Calculated properties

| Formula | Symmetry | Case | Method | Remark | Result | experimental value |
|---|---|---|---|---|---|---|
| MgHgO2 | R-3m | - | DFT-HSE06 | - | calculated smallest direct gap 3.76 eV; density 7.95 g/cc; decomposition energy ΔEd (compound minus competing phases) 16 meV per atom | - |
| WAl (111) surface | Fd-3m | - | DFT-r2SCAN | - | specific surface energy 2.28 J/m² | - |
| NdNiRu | Imma | - | DFT-r2SCAN | 4f moments left out; the magnetic order is undecided | total magnetic moment per atom 0.06 μB per atom | - |
| AgPd2Se4 | P2/m | - | r²SCAN+rVV10 | - | calculated band gap Eg 0.00 eV | - |
| Ba2O(SO4) | C2/m | - | DFT-HSE06 | - | calculated smallest direct gap 4.98 eV | - |
| Fe3Ni (001) surface | Cmmm | - | DFT-r2SCAN | - | specific surface energy 2.45 J/m² | - |
| NaPtGe | Pnma | - | DFT-r2SCAN | - | elongation of the Wulff shape 1.17; equilibrium crystal shape (ECS) flatness 1.15; Wulff area fraction of the main facet family 55.6 %; weighted surface energy of the Wulff shape 0.61 J/m²; formation energy ΔEf for a 5 nm crystallite -0.430 eV atom⁻¹; sphericity (Wulff construction) 0.89 | - |
| SrPb3S4 | P4/mmm | - | r²SCAN+rVV10 | - | total magnetic moment per atom 0.00 μB per atom | - |
| Mo11FeSi24 (111) surface | C2 | - | DFT-r2SCAN | - | specific surface energy 1.88 J/m² | - |
| L12 FePt3 (111) surface | Pm-3m | - | DFT-r2SCAN | - | specific surface energy 1.88 J/m² | - |
| platinum sesquisulfide | R-3m | - | r²SCAN+D4 | - | shear modulus of elasticity 37 GPa; modulus of elasticity 90 GPa | - |
| Tb4HgS2 | Cmcm | - | DFT-r2SCAN | - | formation energy -1.53 eV atom⁻¹ | - |
| MnCo5Ga2 | P4/mmm | - | DFT-r2SCAN | - | average formation energy E_f for a vacancy set 1.04 eV | - |
| ordered Bi2Te2.5S0.5 | Cm | - | r²SCAN+D4 | - | shear modulus of elasticity 17 GPa; modulus of elasticity 41 GPa | - |
| indium monoantimonide | - | - | r²SCAN+rVV10 | - | minimum site-exchange energy of two unlike atoms 1.78 eV | - |
| Li6Ca3Sn5 | Immm | (001) surface | DFT-r2SCAN | on (001), N next to Ca, H to Ca and Sn | NH3 dissociation barrier relative to the adsorbed molecule at the r2SCAN level 1.03 eV; r2SCAN NH3(g) dissociative chemisorption barrier 0.21 eV; transition-state energy ETS for dissociative adsorption of NH3 (r²SCAN) 0.206 eV | - |
| HfGeO4 | I41/a | (001) surface | HSE06, as a correction to r²SCAN+rVV10 | - | ionisation energy calculated with HSE06 8.85 eV; hybrid-functional (HSE06) electron affinity at the most stable facet 2.60 eV | - |
| 15R-zinc monosulfide | - | - | DFT-HSE06 | - | formation energy -0.97 eV atom⁻¹ | ZnS (phase not stated): formation enthalpy -206 kJ/mol, or -1.068 eV/atom (298 K) |
| U3Co4Ge7 | I4/mmm | - | DFT-r2SCAN | - | formation energy -0.37 eV atom⁻¹ | - |
| Y2Cd3In3 | Pmmm | - | DFT-r2SCAN | - | formation energy -0.46 eV atom⁻¹ | - |
| titanium nickelide | P-3 | - | DFT-r2SCAN | - | K0 166 GPa | TiNi (phase not stated): bulk modulus 140 GPa |
| MnAl15W8O48 | C2 | - | DFT-HSE06 | the magnetic order is undecided | total magnetic moment per atom 0.06 μB per atom | - |
| CdSb-type zinc monoarsenide | - | - | DFT-r2SCAN | - | calculated smallest direct gap 1.03 eV | - |
| Mg2V2O7 | C2/c | - | DFT-r2SCAN | - | calculated band gap Eg 3.51 eV | - |